First-principles data

1. an O vacancy holding one H in amorphous In-Zn oxide (In:Zn = 1:5), charge +1, with H bonded to Zn at 1.61 Å, Zn at 1.73 Å, and 2.54 Å from the nearest O: r²SCAN (remark: a learned potential made the glass; this method's wavenumbers just missed their lab check) top harmonic frequency among the H vibrations 1676 cm^-1, H Bader charge -0.41 e
2. interstitial H in amorphous In-Ga oxide (In:Ga = 1:5), charge -1, with H bonded to Ga at 1.74 Å, In at 1.95 Å, and 2.43 Å from the nearest O: r²SCAN (remark: a learned potential made the glass; this method's wavenumbers just missed their lab check) top harmonic frequency among the H vibrations 1276 cm^-1, H Bader charge -0.46 e
3. one H sitting in an O vacancy of amorphous In-Hf oxide having In:Hf = 5:1, two H–In bonds (1.86 Å, 1.95 Å), first O neighbour of H at 2.50 Å, defect in the -1 charge state: r²SCAN (remark: a learned potential made the glass; this method's wavenumbers just missed their lab check) top harmonic frequency among the H vibrations 1368 cm^-1, H Bader charge -0.48 e
4. hydrogen interstitial defect in amorphous In-Ga-Zn oxide of metal composition In:Ga:Zn = 1:1:4, two H–Zn bonds (1.67 Å, 1.74 Å), first O neighbour of H at 2.59 Å, defect in the -1 charge state: r²SCAN (remark: a learned potential made the glass; this method's wavenumbers just missed their lab check) top harmonic frequency among the H vibrations 1473 cm^-1, H Bader charge -0.43 e
5. hydrogen interstitial defect in amorphous In-Ga-Zn oxide of metal composition In:Ga:Zn = 1:1:2, two H–Zn bonds (1.62 Å, 1.69 Å), first O neighbour of H at 2.57 Å, defect in the -1 charge state: r²SCAN (remark: a learned potential made the glass; this method's wavenumbers just missed their lab check) top harmonic frequency among the H vibrations 1632 cm^-1, H Bader charge -0.42 e
6. H_O (one H on an O site) in amorphous In-Ga-Zn oxide with In:Ga:Zn = 1:3:2, q = -1, H–Ga = 1.60 Å, H–In = 2.00 Å, nearest O at 2.51 Å from H: r²SCAN (remark: a learned potential made the glass; this method's wavenumbers just missed their lab check) top harmonic frequency among the H vibrations 1775 cm^-1, H Bader charge -0.47 e
7. H_O in low-density a-InGaZnO4 (5.24 g/cm³), q = +1, H–Ga = 1.65 Å, H–Zn = 1.74 Å, nearest O at 2.40 Å from H: r²SCAN (remark: a learned potential made the glass; this method's wavenumbers just missed their lab check) top harmonic frequency among the H vibrations 1700 cm^-1, H Bader charge -0.44 e
8. H_O (one H on an O site) in amorphous In-Ga-Zn oxide with In:Ga:Zn = 3:1:1, q = -1, H–Zn = 1.68 Å, H–In = 1.92 Å, nearest O at 2.70 Å from H: r²SCAN (remark: a learned potential made the glass; this method's wavenumbers just missed their lab check) top harmonic frequency among the H vibrations 1604 cm^-1, H Bader charge -0.51 e